First-principles data

formula; symmetry; functional; cell volume per atom [Å³ per atom]
C1 Cr3; Pnma; r²SCAN; 9.6
Co1 Fe3 Mn1 Ni1; Amm2; GGA-PBEsol; 10.8